amorphous indium gallium zinc oxide with an atomic ratio of In:Ga:Zn = 1:4:1, O atom (bonded to 2 In, 1 Ga and 1 Zn; 3.22 Å from the defect) at an O vacancy (charge +2; the missing O was bonded to 1 In, 2 Ga and 1 Zn; nearest metals In at 2.4 Å, Ga at 2.5 Å, Zn at 2.7 Å, Ga at 2.8 Å and Zn at 3.2 Å)
functional: r²SCAN
remark: such values missed their lab check; a learned potential made the glass; includes a lasting rearrangement of the glass
¹⁷O QCC (C_Q): 1.84 MHz
quadrupolar asymmetry: 0.78

amorphous indium gallium zinc oxide with an atomic ratio of In:Ga:Zn = 2:3:1, O atom (neighbours Ga at 1.86 Å (which has 4 O), Ga at 1.93 Å (5 O), In at 2.24 Å (6 O); 2.55 Å from the defect) at interstitial H (charge -1; as H on metal; nearest metals Ga at 1.7 Å, Zn at 1.7 Å, Ga at 2.5 Å, In at 3.5 Å and In at 3.6 Å)
functional: r²SCAN
remark: such values missed their lab check; a learned potential made the glass; usually not the lowest form at this charge; includes a lasting rearrangement of the glass
¹⁷O QCC (C_Q): 3.43 MHz
quadrupolar asymmetry: 0.63

amorphous In-Zn oxide (In:Zn = 1:5), O atom (bonded to 1 In and 3 Zn at 1.98 to 2.17 Å), defect-free, quenched sample 3
functional: LAK on r²SCAN geometries
remark: such values missed their lab check; a learned potential made the glass
¹⁷O QCC (C_Q): 1.27 MHz

a-In₂O₃, O atom (bonded to 4 In; 3.12 Å from the defect) at interstitial H (charge +1; as a hydroxyl; nearest metals In at 2.5 Å, In at 2.6 Å, In at 2.7 Å, In at 2.8 Å and In at 3.0 Å)
functional: r²SCAN
remark: such values missed their lab check; a learned potential made the glass
¹⁷O QCC (C_Q): 1.87 MHz
quadrupolar asymmetry: 0.76

amorphous indium gallium zinc oxide with an atomic ratio of In:Ga:Zn = 1:3:6, O atom (bonded to 1 Ga and 2 Zn at 1.81 to 1.94 Å), pristine structure from quench run 6
functional: LAK on r²SCAN geometries
remark: such values missed their lab check; a learned potential made the glass
¹⁷O QCC (C_Q): 3.71 MHz

amorphous InGaO_x (In/Ga = 2/1), O atom (bonded to 3 In and 1 Ga at 2.01 to 2.24 Å), pristine structure from quench run 4
functional: r²SCAN with semicore states
remark: such values missed their lab check; a learned potential made the glass
¹⁷O QCC (C_Q): -2.32 MHz

amorphous InZnO_x (In/Zn = 2/1), O atom (bonded to 3 In and 1 Zn at 1.91 to 2.46 Å), pristine structure from quench run 6
functional: LAK on r²SCAN geometries
remark: such values missed their lab check; a learned potential made the glass
¹⁷O QCC (C_Q): 3.17 MHz

amorphous InGaO_x (In/Ga = 1/1), O atom (bonded to 3 In and 1 Ga at 1.88 to 2.36 Å) (the higher in coupling of 2 such), pristine structure from quench run 7
functional: LAK on r²SCAN geometries
remark: such values missed their lab check; a learned potential made the glass
¹⁷O QCC (C_Q): 3.69 MHz

amorphous In-Zn oxide (In:Zn = 1:1), O atom (bonded to 1 In and 3 Zn; 2.77 Å from the defect) at an O vacancy (charge 0; the missing O was bonded to 1 In and 2 Zn; nearest metals In at 1.2 Å, Zn at 1.8 Å, Zn at 1.8 Å, In at 3.4 Å and Zn at 3.5 Å)
functional: LAK on r²SCAN geometries
remark: such values missed their lab check; a learned potential made the glass
¹⁷O QCC (C_Q): 1.33 MHz

a-Ga₂O₃, O atom (bonded to 4 Ga at 1.88 to 2.25 Å), pristine structure from quench run 6
functional: r²SCAN with semicore states
remark: such values missed their lab check; a learned potential made the glass
¹⁷O QCC (C_Q): 3.46 MHz

amorphous In-Ga oxide (In:Ga = 1:2), O atom (bonded to 1 In and 2 Ga; 3.84 Å from the defect) at an O vacancy holding one H (charge +1; as H on metal; the missing O was bonded to 2 Ga; nearest metals Ga at 1.8 Å, Ga at 2.0 Å, Ga at 2.7 Å, In at 3.3 Å and In at 3.6 Å)
functional: r²SCAN
remark: such values missed their lab check; a learned potential made the glass
¹⁷O QCC (C_Q): 5.17 MHz
quadrupolar asymmetry: 0.52

amorphous GaZnO_x (Ga/Zn = 5/1), O atom (bonded to 3 Ga; 3.23 Å from the defect) at an O vacancy (charge 0; the missing O was bonded to 3 Ga; nearest metals Ga at 1.4 Å, Ga at 1.6 Å, Ga at 2.6 Å, Ga at 3.3 Å and Ga at 3.3 Å)
functional: HSE06 on r²SCAN geometries
remark: such values missed their lab check; a learned potential made the glass; includes a lasting rearrangement of the glass
¹⁷O QCC (C_Q): 5.71 MHz

amorphous indium gallium zinc oxide with an atomic ratio of In:Ga:Zn = 5:1:6, O atom (bonded to 3 In and 1 Zn; 3.33 Å from the defect) at interstitial H (charge -1; as H on metal; nearest metals In at 1.8 Å, In at 1.9 Å, In at 2.8 Å, Ga at 3.1 Å and In at 3.5 Å)
functional: LAK on r²SCAN geometries
remark: such values missed their lab check; a learned potential made the glass; usually not the lowest form at this charge; includes a lasting rearrangement of the glass; the sign means little, as η is near 1
¹⁷O QCC (C_Q): 3.07 MHz

amorphous indium gallium zinc oxide with an atomic ratio of In:Ga:Zn = 1:2:1, O atom (bonded to 2 In and 2 Zn; 2.84 Å from the defect) at interstitial H (charge +1; as a hydroxyl; nearest metals Zn at 2.3 Å, In at 2.4 Å, Ga at 2.6 Å, In at 2.6 Å and Ga at 2.8 Å)
functional: r²SCAN
remark: such values missed their lab check; a learned potential made the glass
¹⁷O QCC (C_Q): -2.10 MHz
quadrupolar asymmetry: 0.73

amorphous GaZnO_x (Ga/Zn = 1/5), O atom (bonded to 1 Ga and 3 Zn; 3.62 Å from the defect) at an O vacancy (charge +2; the missing O was bonded to 2 Ga and 1 Zn; nearest metals Ga at 2.1 Å, Zn at 2.6 Å, Zn at 3.0 Å, Ga at 3.3 Å and Zn at 3.4 Å)
functional: LAK on r²SCAN geometries
remark: such values missed their lab check; a learned potential made the glass; the sign means little, as η is near 1
¹⁷O QCC (C_Q): -2.80 MHz

amorphous indium gallium zinc oxide with an atomic ratio of In:Ga:Zn = 3:1:1, O atom (neighbours Ga at 1.84 Å (which has 4 O), In at 2.12 Å (5 O), In at 2.13 Å (6 O), In at 2.47 Å (6 O); 2.4 Å from the defect) at an O vacancy holding one H (charge +1; as H on metal; the missing O was bonded to 3 In; nearest metals In at 2.0 Å, In at 2.1 Å, In at 2.3 Å, Zn at 2.8 Å and Ga at 3.3 Å)
functional: r²SCAN
remark: such values missed their lab check; a learned potential made the glass; includes a lasting rearrangement of the glass; the sign means little, as η is near 1
¹⁷O QCC (C_Q): 2.12 MHz
quadrupolar asymmetry: 0.96

amorphous GaZnO_x (Ga/Zn = 2/1), O atom (neighbours Ga at 1.82 Å (which has 4 O), Ga at 1.91 Å (4 O), Ga at 1.92 Å (4 O); 1.72 Å from the defect) at an O vacancy (charge +2; the missing O was bonded to 2 Ga and 1 Zn; nearest metals Ga at 1.8 Å, Zn at 2.3 Å, Ga at 2.4 Å, Ga at 3.1 Å and Ga at 3.1 Å)
functional: HSE06 on r²SCAN geometries
remark: such values missed their lab check; a learned potential made the glass
¹⁷O QCC (C_Q): 6.78 MHz
quadrupolar asymmetry: 0.09

amorphous InGaZnO₄ quenched at 3 K/ps, O atom (bonded to 2 In and 1 Ga; 3.29 Å from the defect) at interstitial H (charge +1; as a hydroxyl; nearest metals Ga at 2.2 Å, Zn at 2.4 Å, Zn at 2.4 Å, Zn at 2.5 Å and In at 2.7 Å)
functional: HSE06 on r²SCAN geometries
remark: such values missed their lab check; a learned potential made the glass
¹⁷O QCC (C_Q): 3.14 MHz

amorphous InZnO_x (In/Zn = 1/2), O atom (bonded to 2 In and 2 Zn; 3.31 Å from the defect) at an O vacancy (charge +2; the missing O was bonded to 3 Zn; nearest metals Zn at 2.1 Å, Zn at 2.2 Å, Zn at 2.8 Å, Zn at 2.8 Å and Zn at 3.2 Å)
functional: LAK on r²SCAN geometries
remark: such values missed their lab check; a learned potential made the glass
¹⁷O QCC (C_Q): -2.00 MHz

amorphous Ga-Zn oxide (Ga:Zn = 1:2), O atom (bonded to 1 Ga and 3 Zn; 2.70 Å from the defect) at interstitial H (charge -1; as H on metal; nearest metals Zn at 1.6 Å, Zn at 2.0 Å, Zn at 2.7 Å, Zn at 2.9 Å and Zn at 3.0 Å)
functional: r²SCAN
remark: such values missed their lab check; a learned potential made the glass; usually not the lowest form at this charge; includes a lasting rearrangement of the glass
¹⁷O QCC (C_Q): -3.15 MHz
quadrupolar asymmetry: 0.87

amorphous indium gallium zinc oxide with an atomic ratio of In:Ga:Zn = 3:2:1, O atom (bonded to 2 In and 2 Ga; 3.72 Å from the defect) at an O vacancy with two H 2.1 and 4.1 Å away (charge +2; as one H on metal and a hydroxyl; the missing O was bonded to 1 In and 2 Ga; the metals nearest to the vacant site are Ga at 2.4 Å, In at 2.5 Å, Ga at 2.6 Å, In at 3.2 Å and In at 3.3 Å)
functional: LAK on r²SCAN geometries
remark: such values missed their lab check; a learned potential made the glass
¹⁷O QCC (C_Q): 2.46 MHz

amorphous In-Ga-Zn oxide (In:Ga:Zn = 2:1:3), O atom (bonded to 2 In and 1 Zn; 3.50 Å from the defect) at interstitial H (charge -1; as a hydroxyl; nearest metals Zn at 2.5 Å, Ga at 2.7 Å, Zn at 2.7 Å, In at 2.9 Å and In at 2.9 Å)
functional: HSE06 on r²SCAN geometries
remark: such values missed their lab check; a learned potential made the glass; it may ionize in a larger cell; metals trap two of the electrons, and in HSE06 such forms are almost never as stable as charge +1; includes a lasting rearrangement of the glass
¹⁷O QCC (C_Q): 4.81 MHz

amorphous In-Ga oxide (In:Ga = 1:5), O atom (bonded to 3 Ga at 1.85 to 1.97 Å), defect-free, quenched sample 5
functional: LAK on r²SCAN geometries
remark: such values missed their lab check; a learned potential made the glass; the sign means little, as η is near 1
¹⁷O QCC (C_Q): -4.31 MHz

amorphous In-Ga oxide (In:Ga = 3:1), O atom (bonded to 3 In and 1 Ga; 3.91 Å from the defect) at interstitial H (charge +1; as a hydroxyl; nearest metals In at 2.6 Å, Ga at 2.6 Å, Ga at 2.7 Å, In at 2.9 Å and In at 2.9 Å)
functional: HSE06 on r²SCAN geometries
remark: such values missed their lab check; a learned potential made the glass
¹⁷O QCC (C_Q): -2.11 MHz

amorphous GaZnO_x (Ga/Zn = 1/1), O atom (bonded to 1 Ga and 2 Zn; 3.03 Å from the defect) at an O vacancy holding one H (charge -1; as H on metal; the missing O was bonded to 2 Ga and 1 Zn; nearest metals Ga at 1.9 Å, Zn at 2.1 Å, Ga at 2.6 Å, Zn at 3.0 Å and Zn at 3.1 Å)
functional: LAK on r²SCAN geometries
remark: such values missed their lab check; a learned potential made the glass; metals trap two of the electrons
¹⁷O QCC (C_Q): 5.39 MHz

amorphous indium gallium zinc oxide with an atomic ratio of In:Ga:Zn = 1:1:4, O atom (bonded to 1 Ga and 3 Zn; 3.81 Å from the defect) at interstitial H (charge -1; as H on metal; nearest metals Zn at 1.8 Å, Ga at 1.8 Å, Zn at 2.2 Å, Zn at 2.5 Å and Zn at 2.7 Å)
functional: HSE06 on r²SCAN geometries
remark: such values missed their lab check; a learned potential made the glass; usually not the lowest form at this charge
¹⁷O QCC (C_Q): -1.97 MHz

amorphous indium gallium zinc oxide with an atomic ratio of In:Ga:Zn = 4:1:1, O atom (bonded to 3 In and 1 Zn; 3.44 Å from the defect) at an O vacancy (charge 0; the missing O was bonded to 4 In; nearest metals In at 1.6 Å, In at 1.9 Å, In at 2.0 Å, In at 2.7 Å and In at 3.6 Å)
functional: r²SCAN
remark: such values missed their lab check; a learned potential made the glass
¹⁷O QCC (C_Q): -2.01 MHz
quadrupolar asymmetry: 0.17

amorphous indium gallium zinc oxide with an atomic ratio of In:Ga:Zn = 3:1:2, O atom (bonded to 1 In and 2 Zn; 2.51 Å from the defect) at interstitial H (charge -1; as H on metal; nearest metals Ga at 1.7 Å, In at 1.9 Å, In at 2.3 Å, Zn at 3.2 Å and Ga at 3.5 Å)
functional: LAK on r²SCAN geometries
remark: such values missed their lab check; a learned potential made the glass; usually not the lowest form at this charge
¹⁷O QCC (C_Q): 4.11 MHz

amorphous In-Zn oxide (In:Zn = 1:3), O atom (bonded to 1 In and 3 Zn; 2.59 Å from the defect) at an O vacancy with one H 3.4 Å away (charge -1; as H on metal; the missing O was bonded to 3 In and 1 Zn; the metals nearest to the vacant site are In at 1.7 Å, Zn at 2.0 Å, Zn at 2.2 Å, Zn at 2.7 Å and Zn at 3.0 Å)
functional: HSE06 on r²SCAN geometries
remark: such values missed their lab check; a learned potential made the glass; it may ionize in a larger cell; metals trap two of the electrons, and in HSE06 such forms are almost never as stable as charge +1
¹⁷O QCC (C_Q): 3.65 MHz

amorphous indium gallium zinc oxide with an atomic ratio of In:Ga:Zn = 1:3:2, O atom (bonded to 1 In, 2 Ga and 1 Zn; 2.17 Å from the defect) at an O vacancy holding two H (charge +2; as one H on metal and a hydroxyl; the missing O was bonded to 2 Ga and 2 Zn; nearest metals Zn at 1.5 Å, Ga at 1.9 Å, Zn at 2.2 Å, Ga at 2.3 Å and Ga at 3.3 Å)
functional: r²SCAN
remark: such values missed their lab check; a learned potential made the glass
¹⁷O QCC (C_Q): 4.76 MHz
quadrupolar asymmetry: 0.52

amorphous In-Ga-Zn oxide (In:Ga:Zn = 5:1:3), O atom (bonded to 3 In and 1 Zn; 3.13 Å from the defect) at an O vacancy with one H 2.5 Å away (charge -1; as H on metal; the missing O was bonded to 2 In, 1 Ga and 1 Zn; the metals nearest to the vacant site are In at 1.8 Å, In at 1.9 Å, In at 2.7 Å, In at 3.3 Å and Ga at 3.6 Å)
functional: LAK on r²SCAN geometries
remark: such values missed their lab check; a learned potential made the glass; it may ionize in a larger cell; metals trap two of the electrons, and in HSE06 such forms are almost never as stable as charge +1
¹⁷O QCC (C_Q): 2.14 MHz